DFT results

| Formula | Case | Functional | Remark | Result |
|---|---|---|---|---|
| OH-terminated m-HfO2(-111) (terminal OH: 2.3 nm⁻², bridging OH: 2.3 nm⁻²) | F atom (bonded to B) of intact adsorbed BF3, adsorbed at an areal density of 0.76/nm² | HSE06 ΔSCF on r2SCAN+rVV10 geometries | not checked against measurements | F 1s core-level shift with respect to B-bound F in gaseous BF3 -3.40 eV |
| clean (001) face of TiSi2 in the C54 structure | F atom (bonded to Ti of the surface) of reacted WF6 (split into F4W (on Si and Ti), F (on Si and Ti) and F (on Ti)), adsorbed at an areal density of 0.64/nm² | RPBE ΔSCF on r2SCAN+rVV10 geometries | not checked against measurements; the thin slab distorts; the surface is metastable, as it has a lower form; other products may be lower | F 1s binding energy plus the adsorbate-free surface's work function minus the 1s binding energy of F bonded to W in gaseous WF6 -5.83 eV |
| uncovered (111) face of copper | F atom (bonded to I, and to Cu of the surface; F-I 2.13 Å, F-surface Cu 2.12 Å; one of 2 alike) of intact adsorbed IF5, adsorbed at an areal density of 1.14/nm² | RPBE ΔSCF on r2SCAN+rVV10 geometries | not checked against measurements; partly dissociated, with a bond stretched by over 18% | F 1s CLS w.r.t. I-bound F in IF5(g) (heavy-neighbour distance 1.89 Å, adsorbate-free surface WF added) -4.77 eV |
| wurtzite GaN | complex of N-site F and N-site F, charge 0, atom: F with 2 Ga at 1.91 to 2.05 Å and 1 F at 2.46 Å, part of the defect | r2SCAN ΔSCF | such values missed their lab check, which had only other elements | F 1s core-level binding energy shift relative to substitutional F on the N site in charge state +2 -2.27 eV; initial-state contribution to the F 1s core-level shift relative to substitutional F on the N site in charge state +2 -2.44 eV; F 1s XPS shift due to final-state effects (referenced to fluorine substituting for nitrogen in the +2 charge state) 0.17 eV |